LAK ΔSCF on r²SCAN geometries gives a Zn atom (neighbours O at 1.94, 2.02 and 2.03 Å; H at 1.64 Å; nearest metal Zn at 2.62 Å; 1.64 Å from the defect) at an O vacancy with one H 3.9 Å away (charge -1; as H on metal; the missing O was bonded to 1 In and 3 Zn; the metals nearest to the vacant site are In at 1.7 Å, Zn at 1.8 Å, In at 2.4 Å, In at 2.5 Å and Zn at 3.2 Å) in amorphous In-Zn oxide (In:Zn = 1:2) (remark: not checked against measurements; a learned potential made the glass; it may ionize in a larger cell; metals trap two of the electrons, and in HSE06 such forms are almost never as stable as charge +1; includes a lasting rearrangement of the glass; without the cell's charged background, about 0.2 eV higher per unit of positive charge) a Zn 2p core-level binding energy shift relative to the Zn average in the defect-free film of 0.37 eV.

LAK ΔSCF on r²SCAN geometries predicts that a Zn atom (neighbours O at 1.90, 1.92, 1.96 and 2.38 Å; nearest metal Zn at 2.58 Å; 2.24 Å from the defect) at an O vacancy (charge +2; the missing O was bonded to 4 Zn; nearest metals Zn at 1.6 Å, Zn at 1.9 Å, Zn at 2.2 Å, Zn at 2.5 Å and Zn at 3.1 Å) in amorphous GaZnO_x (Ga/Zn = 1/5) (remark: not checked against measurements; a learned potential made the glass; includes a lasting rearrangement of the glass; without the cell's charged background, about 0.2 eV higher per unit of positive charge) has a Zn 2p core-level binding energy shift relative to the Zn average in the defect-free film of 0.63 eV.

HSE06 ΔSCF on r²SCAN geometries predicts that a random atom in amorphous InZnO_x (In/Zn = 2/1) (free of defects) (remark: not checked against measurements; a learned potential made the glass) has a Zn 2p binding energy minus its mean over Zn atoms in the defect-free film, highest of 16 sites of 0.54 eV, a 1-standard-deviation spread of the Zn 2p XPS chemical shift over 16 sites of 0.30 eV, a mean Zn 2p binding energy of the 13 sites bound to 4 O minus that of all Zn atoms in the defect-free film of -0.02 eV and a mean Zn 2p binding energy of the 3 sites bound to 5 O minus that of all Zn atoms in the defect-free film of -0.17 eV.

r²SCAN ΔSCF gives a Zn atom (with a share of the trapped electrons; neighbours O at 1.99, 2.04 and 2.09 Å; nearest metal Ga at 2.36 Å; 4.92 Å from the defect) at interstitial H (charge -1; as a hydroxyl; nearest metals Zn at 2.4 Å, Ga at 2.4 Å, Ga at 2.6 Å, Ga at 2.8 Å and Zn at 3.1 Å) in amorphous In-Ga-Zn oxide (In:Ga:Zn = 1:3:6) (remark: not checked against measurements; a learned potential made the glass; metals trap two of the electrons, and in HSE06 such forms are almost never as stable as charge +1; without the cell's charged background, about 0.2 eV higher per unit of positive charge) a Zn 2p core-level binding energy shift relative to the Zn average in the defect-free film of -0.05 eV.

r²SCAN ΔSCF gives a Zn atom (neighbours O at 1.94, 1.96 and 1.97 Å; H at 1.63 Å; nearest metal Zn at 2.73 Å; 1.63 Å from the defect) at interstitial H (charge -1; as H on metal; nearest metals Zn at 1.6 Å, Zn at 1.6 Å, Zn at 2.6 Å, Zn at 2.7 Å and Zn at 2.9 Å) in amorphous InZnO_x (In/Zn = 1/5) (remark: not checked against measurements; a learned potential made the glass; the structure isn't a minimum in HSE06; usually not the lowest form at this charge; includes a lasting rearrangement of the glass; without the cell's charged background, about 0.2 eV higher per unit of positive charge) a Zn 2p core-level binding energy shift relative to the Zn average in the defect-free film of -0.03 eV.

LAK ΔSCF on r²SCAN geometries predicts that a Zn atom (with a share of the trapped electrons; neighbours O at 1.98, 2.10 and 2.16 Å; nearest metal Zn at 2.37 Å; 3.68 Å from the defect) at interstitial H (charge -1; as a hydroxyl; nearest metals Ga at 2.3 Å, Zn at 2.4 Å, Ga at 2.6 Å, Ga at 2.7 Å and Zn at 2.8 Å) in amorphous GaZnO_x (Ga/Zn = 1/2) (remark: not checked against measurements; a learned potential made the glass; it may ionize in a larger cell; metals trap two of the electrons, and in HSE06 such forms are almost never as stable as charge +1; without the cell's charged background, about 0.2 eV higher per unit of positive charge) has a Zn 2p core-level binding energy shift relative to the Zn average in the defect-free film of -0.71 eV.

HSE06 ΔSCF on r²SCAN geometries predicts that the metal atom (of those within 4 Å) whose 1s level changes most at interstitial H (charge +1) in InGaZnO₄ (amorphous, low density, 4.75 g/cm³) (remark: not checked against measurements; a learned potential made the glass; without the cell's charged background, about 0.2 eV higher per unit of positive charge; some sites aren't minima in HSE06; some sites include a lasting rearrangement of the glass) has a mean shift in Zn 2p core-electron binding energy (ΔCEBE) across 12 sites where the atom is zinc, measured from that element's average in the defect-free film of 0.40 eV, a minimum Zn 2p core-level binding-energy shift over 12 Zn sites (relative to the Zn mean in the defect-free film) of -0.21 eV, a Zn 2p core-level binding energy shift relative to the Zn average in the defect-free film (maximum over 12 sites where the atom is Zn) of 0.98 eV and a mean Zn 2p binding energy of the 5 sites bound to 3 O minus that of all Zn atoms in the defect-free film of 0.65 eV.

LAK ΔSCF on r²SCAN geometries gives a Zn atom (neighbours O at 1.95, 1.97, 2.03 and 2.07 Å; nearest metal In at 3.10 Å) in amorphous multicomponent oxide with In, Ga and Zn cations in a mole ratio of 3:1:1 (pristine, quenched model 5) (remark: not checked against measurements; a learned potential made the glass) a Zn 2p core-level binding energy shift relative to the Zn average in the defect-free film of 0.13 eV.